DFT results

Calculations on C on O's site with added H near the interface of amorphous Al2O3 on β-Ga2O3(-201) (0.8 Å into β-Ga₂O₃ from interface 1) with r²SCAN (remark: one site in one model; the passivant doesn't stay bonded at the defect; the defect moves or rebonds away from this site; includes a wider rearrangement of the stack; an unsure charge correction; the same calculation in HSE06 missed its lab check) yield a defect transition energy (+7/+5) measured upward from the top of the β-Ga₂O₃ valence band of 1.00 eV.

Calculations on Al on Ga's site near the interface of amorphous SiO2 on β-Ga2O3(-201) (2.5 Å into β-Ga₂O₃ from interface 1) with HSE (remark: one site in one model; a metastable level; includes a wider rearrangement of the stack; involves a charge at which the stack's own anions bond to each other; this method missed its lab check) yield a defect transition energy (+2/+1) measured upward from the top of the β-Ga₂O₃ valence band of 1.47 eV.